DFT results

BaMg2P4Sr3 in Cm, no. 8 by evGW@r2SCAN → calculated smallest direct gap 2.238 eV
LaMnSbO6 in P312, -2% biaxial strain in the (10-10) plane by DFT-PBEsol → lowest optical phonon at the zone centre (negative if imaginary) 114.2 cm⁻¹
BGaNSb in Pmc21, no. 26 by DFT-HSE06 → energy of formation 0.03 eV/atom
K2Mg2O7Si2 in P-31m, no. 162, pressurized to 3 GPa by DFT-r2SCAN → volume 11.1 Å³/atom
RbS4TlY2 in P-6m2, no. 187 by DFT-PBEsol → elastic constant C13 29.24 GPa, elastic constant C33 87.83 GPa, elastic constant C44 26.55 GPa, Poisson's ratio (Hill average) 0.261, longitudinal speed of sound in a polycrystal 4.216 km/s, transverse speed of sound in a polycrystal 2.399 km/s
LiZnBiF6 in P3 by DFT-PBEsol → lowest optical phonon at the zone centre (negative if imaginary) 33.90 cm⁻¹, mean electronic relative permittivity 3.134, long-wavelength refractive index (mean over directions) 1.770, birefringence (extraordinary less ordinary index) 0.018
ZrMoS4 in Cm by HSE06+D3(BJ) → bulk modulus 57 GPa
AlCl8Cu2Sc in C2, no. 5 by PBEsol+D3(BJ)-ATM → static permittivity 5.4